{"compound": "OSG network (SiCOH) of composition Si30C10O55H30 with a third as many CH3 groups as silicon atoms", "system": "one Kr atom, at one cell's lowest site, centred 2.74 Å from the nearest atom of the undisturbed glass, closest contact Kr to H 3.02 Å", "method": "PBE0-D3(BJ) on r2SCAN+rVV10 geometries", "remark": "not checked against measurements; the glass is a bond-switching model", "ΔE_sol (free gas → dissolved state, negative if exothermic) [eV]": -0.25}
{"compound": "amorphous Al2O3", "system": "one N2 molecule, at one cell's lowest site, centred 2.35 Å from the nearest atom of the undisturbed glass, closest contact N to Al 2.20 Å", "method": "r2SCAN+rVV10", "remark": "not checked against measurements; a learned potential made the glass; for the intact gas, which may also react with the glass", "ΔE_sol (free gas → dissolved state, negative if exothermic) [eV]": 1.38, "ZPE term in the dissolution energy [eV]": 0.08}
{"compound": "W2C", "space_group": "P-31m", "system": "Cu on W's site, rich limits set by the pure elements or spontaneous vacancies, ignoring other compounds", "method": "r²SCAN", "remark": "not checked against measurements", "solution energy of Cu under W-rich conditions, relative to bulk Cu [eV]": 1.08, "solution energy of Cu under C-rich conditions, relative to bulk Cu [eV]": 1.04}
{"compound": "Si4O5N2 in non-crystalline form", "system": "one HF molecule, at one cell's lowest site, centred 2.57 Å from the nearest atom of the undisturbed glass, closest contact H to O 1.63 Å", "method": "PBE0-D3(BJ) on r2SCAN+rVV10 geometries", "remark": "not checked against measurements; a learned potential made the glass; for the intact gas, which may also react with the glass", "ΔE_sol (free gas → dissolved state, negative if exothermic) [eV]": -0.47}
{"compound": "Be interstitial in hydrogenated amorphous silicon carbonitride (a-SiCN:H, 39 at.% H)", "system": "charge +1, Fermi level at mid-gap, mean over cells' lowest sites", "method": "HSE06 on r2SCAN geometries", "remark": "not checked against measurements; the glass is a bond-switching model; charge or spin leaves the guest in some cells", "incorporation energy relative to an isolated Be atom [eV]": -2.47}
{"compound": "an extra Sb atom in amorphous Si3N4", "system": "charge +1, Fermi level at mid-gap, mean over cells' lowest sites", "method": "PBEsol on r2SCAN geometries", "remark": "not checked against measurements; a learned potential made the glass; the guest binds to a flaw of the glass in some cells", "E_sol vs. bulk Sb [eV]": 2.89, "incorporation energy relative to an isolated Sb atom [eV]": -0.21}
{"compound": "an extra Al atom in borosilicate glass with four B to 15 Si", "system": "charge 0, mean over cells' lowest sites", "method": "r2SCAN+rVV10 on r2SCAN geometries", "remark": "not checked against measurements; the glass is a bond-switching model", "E_sol vs. bulk Al [eV]": 1.96, "incorporation energy relative to an isolated Al atom [eV]": -1.78}
{"compound": "Pd", "space_group": "Fm-3m", "system": "interstitial O, most stable site, O next to 4 Pd, O taken from H2O with release of H2", "method": "r²SCAN", "remark": "this method missed its lab check on heats of solution; run without spin, though r2SCAN would give the crystal moments", "E_sol (no ZPE) [eV]": 3.02, "ZPE-corrected solution energy [eV]": 2.81}
{"compound": "porous OSG (SiCOH) network of composition Si27C18O45H54 with three Si atoms for every two methyl groups", "system": "one Kr atom, at one cell's lowest site, centred 3.05 Å from the nearest atom of the undisturbed glass, closest contact Kr to H 3.11 Å", "method": "r2SCAN+rVV10", "remark": "not checked against measurements; the glass is a bond-switching model", "ΔE_sol (free gas → dissolved state, negative if exothermic) [eV]": -0.22, "ZPE term in the dissolution energy [eV]": 0.01}
{"compound": "nickel monoaluminide", "space_group": "Pm-3m", "system": "S at a vacancy trap on the Ni sublattice, S next to 8 Al and 6 Ni, including the vacancy's formation, S taken from S2 gas, removed Ni referred to the pure element", "method": "r²SCAN", "remark": "not checked against measurements", "E_sol (no ZPE) [eV]": 2.06, "ZPE-corrected solution energy [eV]": 2.06}
{"compound": "an extra Ru atom in amorphous Ta50Si20N30", "system": "relaxed from the largest voids, mean over sites", "method": "r²SCAN", "remark": "not checked against measurements; a learned potential made the glass", "E_sol vs. bulk Ru [eV]": -0.18}
{"compound": "additional cobalt atom in the amorphous HfSiO4 matrix", "system": "charge 0, mean over cells' lowest sites", "method": "DD-PBE0 on r2SCAN geometries", "remark": "not checked against measurements; a learned potential made the glass; the glass settled further in some cells", "incorporation energy relative to an isolated Co atom [eV]": -1.08}
{"compound": "additional ruthenium atom in the amorphous ZrO2 matrix", "system": "charge +3, Fermi level at mid-gap, mean over cells' lowest sites", "method": "r²SCAN", "remark": "not checked against measurements; a learned potential made the glass", "E_sol vs. bulk Ru [eV]": 1.76, "incorporation energy relative to an isolated Ru atom [eV]": -4.51}
{"compound": "dititanium nitride", "space_group": "P42/mnm", "system": "Co_Ti defect, rich limits set by the pure elements or spontaneous vacancies, ignoring other compounds", "method": "PBEsol on r2SCAN geometries", "remark": "not checked against measurements", "solution energy of Co under Ti-rich conditions, relative to bulk Co [eV]": 2.41, "solution energy of Co under N-rich conditions, relative to bulk Co [eV]": 0.20}
{"compound": "an extra Hf atom in amorphous Ta36Si14N50", "system": "relaxed from the largest voids, mean over sites", "method": "PBEsol on r2SCAN geometries", "remark": "not checked against measurements; a learned potential made the glass; the glass settled further at some sites", "E_sol vs. bulk Hf [eV]": -2.28}
{"compound": "Ta4N5", "space_group": "I4/m", "system": "Al on Ta's site", "method": "optB86b-vdW on r2SCAN geometries", "remark": "not checked against measurements", "Al impurity formation energy, referenced to bulk Al and bulk Ta [eV]": 0.54}